compound  symmetry  case  theory  remark  result
C  Fd3̄m, cubic  γ-line for a rigid shift of 1/6[112̄] on the (111) plane, in the glide set, with 2×10²⁰ free electrons per cm³  DFT-r2SCAN  not checked against measurements  unstable stacking fault energy γ_usf with relaxation only normal to the slip plane 5674 mJ/m²; position of the unstable stacking fault as a fraction of the slip vector (normal relaxation only) 0.5; peak restoring shear stress from the GSFE curve, normal-only relaxation 135.11 GPa; γ-surface energy at the full slip vector, atoms relaxed only perpendicular to the slip plane 305 mJ/m²
TiN  Fm3̄m, cubic  γ-line for a rigid shift of 1/2[11̄0] on the (111) plane  LDA on r2SCAN geometries  not checked against measurements  unstable stacking fault energy γ_usf with relaxation only normal to the slip plane 2689 mJ/m²
Au  Fm-3m  slip by 1/2[1-10] on (111)  RPBE on r2SCAN geometries  not checked against measurements  unstable stacking-fault energy, also relaxed sideways 65.4 mJ/m²
RhAl  Pm3̄m, cubic  slip along [001] on the (110) plane, under 2% compressive biaxial strain in the plane  LDA on r2SCAN geometries  not checked against measurements  unstable stacking fault energy γ_usf with relaxation only normal to the slip plane 1546 mJ/m²
SiC  P6₃mc, hexagonal  γ-line for a rigid shift of 1/3[21̄1̄0] on the (0001) plane, 4H polytype, in the shuffle set, under 3% compressive strain along the plane's normal, counting the work against that constant stress  HSE06 on r2SCAN geometries  not checked against measurements  unstable stacking-fault energy, also relaxed sideways 4160 mJ/m²
CoSi2  Fm-3m  slip by [100] on (001), between atomic planes 1.33 Å apart  PBEsol on r2SCAN geometries  not checked against measurements  unstable stacking-fault energy, also relaxed sideways 1921 mJ/m²
MoSi₂  I4/mmm, tetragonal  slip along [100] on the (011) plane, between atomic planes 0.98 Å apart, under 2% compressive biaxial strain in the plane  RPBE on r2SCAN geometries  not checked against measurements  unstable stacking fault energy γ_usf with relaxation only normal to the slip plane 1992 mJ/m²
GaSb  F-43m  slip by 1/2[1-10] on (111), in the shuffle set, under 2% tensile biaxial strain in the plane  DFT-r2SCAN  not checked against measurements  unstable stacking fault energy γ_usf with relaxation only normal to the slip plane 1082 mJ/m²; position of the unstable stacking fault as a fraction of the slip vector (normal relaxation only) 0.5; peak restoring shear stress from the GSFE curve, normal-only relaxation 8.34 GPa
NiSi  Pnma, orthorhombic  slip along [100] on the (010) plane, between atomic planes 1.67 Å apart, axes b < a < c  DFT-r2SCAN  not checked against measurements  unstable stacking fault energy γ_usf with relaxation only normal to the slip plane 1830 mJ/m²; position of the unstable stacking fault as a fraction of the slip vector (normal relaxation only) 0.73; peak restoring shear stress from the GSFE curve, normal-only relaxation 21.68 GPa
Sc  P6₃/mmc, hexagonal  γ-line for a rigid shift of 1/3[1̄21̄0] on the (101̄0) plane  LDA on r2SCAN geometries  not checked against measurements  unstable stacking fault energy γ_usf with relaxation only normal to the slip plane 226 mJ/m²
AlAs  F4̄3m, cubic  γ-line for a rigid shift of 1/2[11̄0] on the (111) plane, in the shuffle set  PBEsol on r2SCAN geometries  not checked against measurements  unstable stacking fault energy γ_usf with relaxation only normal to the slip plane 1026 mJ/m²
IrAl  Pm-3m  slip by 1/2[1-11] on (110)  RPBE on r2SCAN geometries  not checked against measurements; the energy rises all the way to the end  unstable stacking fault energy γ_usf with relaxation only normal to the slip plane 1231 mJ/m²
Be  P6₃/mmc, hexagonal  γ-line for a rigid shift of 1/3[1̄1̄23] on the (112̄2) plane  PBEsol on r2SCAN geometries  not checked against measurements  unstable stacking-fault energy, also relaxed sideways 1850 mJ/m²
TiO₂  P4₂/mnm, tetragonal  slip along [101̄] on the (101) plane, between atomic planes 0.76 Å apart  DFT-r2SCAN  not checked against measurements; the crystal is soft or unstable, so it depends on the cell's height  unstable stacking-fault energy, also relaxed sideways 1910 mJ/m²; normalized displacement at the GSFE curve maximum, with sideways relaxation also allowed 0.25
BN  F4̄3m, cubic  γ-line for a rigid shift of 1/6[112̄] on the (111) plane, in the glide set  PBEsol on r2SCAN geometries  not checked against measurements  unstable stacking fault energy γ_usf with relaxation only normal to the slip plane 3597 mJ/m²; γ-surface energy at the full slip vector, atoms relaxed only perpendicular to the slip plane 178 mJ/m²
ZnTe  F4̄3m, cubic  γ-line for a rigid shift of 1/6[112̄] on the (111) plane, in the glide set, with 10×10²⁰ free holes per cm³  PBEsol on r2SCAN geometries  not checked against measurements  unstable stacking fault energy γ_usf with relaxation only normal to the slip plane 555 mJ/m²; γ-surface energy at the full slip vector, atoms relaxed only perpendicular to the slip plane 21.0 mJ/m²
V  Im3̄m, cubic  γ-line for a rigid shift of 1/2[11̄1] on the (110) plane  PBEsol on r2SCAN geometries  not checked against measurements  unstable stacking fault energy γ_usf with relaxation only normal to the slip plane 746 mJ/m²
InN  P6₃mc, hexagonal  slip along [0001] on the (101̄0) plane, between atomic planes 2.05 Å apart  LDA on r2SCAN geometries  not checked against measurements; a relaxation didn't converge; the crystal came apart on this path, so it's no barrier to slip  unstable stacking fault energy γ_usf with relaxation only normal to the slip plane 3346 mJ/m²
GaAs  F4̄3m, cubic  γ-line for a rigid shift of 1/2[11̄0] on the (111) plane, in the shuffle set, with 2×10²⁰ free electrons per cm³  HSE06 on r2SCAN geometries  not checked against measurements  unstable stacking fault energy γ_usf with relaxation only normal to the slip plane 1278 mJ/m²
InP  P6₃mc, hexagonal  γ-line for a rigid shift of 1/3[1̄21̄0] on the (101̄0) plane, between atomic planes 1.20 Å apart, between its closer planes  DFT-r2SCAN  not checked against measurements  unstable stacking-fault energy, also relaxed sideways 1490 mJ/m²; normalized displacement at the GSFE curve maximum, with sideways relaxation also allowed 0.5
AlN  P6₃mc, hexagonal  γ-line for a rigid shift of 1/3[1̄21̄0] on the (101̄0) plane, between atomic planes 1.78 Å apart, under 2% tensile biaxial strain in the plane  PBEsol on r2SCAN geometries  not checked against measurements  unstable stacking fault energy γ_usf with relaxation only normal to the slip plane 2700 mJ/m²
Ru  P6₃/mmc, hexagonal  γ-line for a rigid shift of 1/3[1̄21̄0] on the (101̄0) plane, under 2% compressive biaxial strain in the plane  RPBE on r2SCAN geometries  not checked against measurements  unstable stacking fault energy γ_usf with relaxation only normal to the slip plane 959 mJ/m²
Si  Fd3̄m, cubic  γ-line for a rigid shift of 1/6[112̄] on the (111) plane, in the glide set, with 10×10²⁰ free holes per cm³  PBEsol on r2SCAN geometries  not checked against measurements  unstable stacking fault energy γ_usf with relaxation only normal to the slip plane 1512 mJ/m²; γ-surface energy at the full slip vector, atoms relaxed only perpendicular to the slip plane 24.6 mJ/m²
NiSi2  Fm-3m  slip by 1/2[1-10] on (111), between atomic planes 1.55 Å apart, under 3% compressive strain along the plane's normal, counting the work against that constant stress  RPBE on r2SCAN geometries  not checked against measurements  unstable stacking-fault energy, also relaxed sideways 1038 mJ/m²
InAs  F4̄3m, cubic  γ-line for a rigid shift of 1/2[11̄0] on the (111) plane, in the shuffle set, with 10×10²⁰ free holes per cm³  PBEsol on r2SCAN geometries  not checked against measurements  unstable stacking-fault energy, also relaxed sideways 637 mJ/m²
ZnSe  F4̄3m, cubic  γ-line for a rigid shift of 1/2[11̄0] on the (111) plane, in the glide set  LDA on r2SCAN geometries  not checked against measurements  unstable stacking fault energy γ_usf with relaxation only normal to the slip plane 2663 mJ/m²
RuAl  Pm3̄m, cubic  slip along [001] on the (100) plane  PBEsol on r2SCAN geometries  not checked against measurements  unstable stacking fault energy γ_usf with relaxation only normal to the slip plane 2024 mJ/m²
GaN  P63mc  slip by 1/3[2-1-10] on (0001), in the shuffle set  DFT-r2SCAN  not checked against measurements  unstable stacking-fault energy, also relaxed sideways 2438 mJ/m²; normalized displacement at the GSFE curve maximum, with sideways relaxation also allowed 0.5
BeO  P6₃mc, hexagonal  γ-line for a rigid shift of 1/3[1̄1̄23] on the (112̄2) plane, between atomic planes 0.86 Å apart  DFT-r2SCAN  not checked against measurements  unstable stacking fault energy γ_usf with relaxation only normal to the slip plane 3324 mJ/m²; position of the unstable stacking fault as a fraction of the slip vector (normal relaxation only) 0.71; peak restoring shear stress from the GSFE curve, normal-only relaxation 43.74 GPa
FeAl  Pm3̄m, cubic  γ-line for a rigid shift of 1/2[111̄] on the (112) plane  PBEsol on r2SCAN geometries  not checked against measurements  unstable stacking fault energy γ_usf with relaxation only normal to the slip plane 1176 mJ/m²; γ-surface energy at the full slip vector, atoms relaxed only perpendicular to the slip plane 564 mJ/m²
Cu₃Au  Pm3̄m, cubic  γ-line for a rigid shift of 1/2[11̄0] on the (111) plane, between atomic planes 2.16 Å apart  RPBE on r2SCAN geometries  not checked against measurements  unstable stacking-fault energy, also relaxed sideways 231 mJ/m²
ZnS  F-43m  slip by 1/2[1-10] on (111), in the shuffle set, under 2% tensile biaxial strain in the plane  DFT-r2SCAN  not checked against measurements  unstable stacking fault energy γ_usf with relaxation only normal to the slip plane 1021 mJ/m²; position of the unstable stacking fault as a fraction of the slip vector (normal relaxation only) 0.5; peak restoring shear stress from the GSFE curve, normal-only relaxation 8.83 GPa